Computed values

- TiSi(210) slab with one Ni atom substituted at the Ti site 0.8 Å below its Si/Ti-terminated surface, axes b < c < a: rev-vdW-DF2 height of Ni relative to the top atomic plane of the clean surface -1.06 Å, displacement Δr of Ni from its nominal lattice site 0.23 Å, d_min(Ni–Si) 2.29 Å, Ni Bader charge -0.24 e, maximal displacement magnitude among host atoms 0.13 Å